crystal, case, functional, remark, energy relative to the polar form [meV per 8-atom cell]
monolayer TaOF2 in the NbOI2 structure, "paraelectric phase, on the ferroelectric lattice", DFT-LDA, "not checked against measurements; rough, as the gap is nearly or fully closed; it has no polar well", 0.0
"TaOClI monolayer adopting the NbOI2 structure, bridging Cl and I alternating, metals dimerized across Cl", "in a form with the metals paired across the other halogen, from a polar start, on its own relaxed lattice", r2SCAN meta-GGA, not checked against measurements; it has no polar well, 11.22
"2D NbOClBr (NbOI2 prototype), Cl top / Br bottom", "in a form with the cell's two metals shifted opposite ways, on its own relaxed lattice", r²SCAN+rVV10, not checked against measurements, 3.81
monolayer TaOBr2 in the NbOI2 structure, "nonpolar reference, fully relaxed", DFT-LDA, not checked against measurements; it has no polar well, 0.0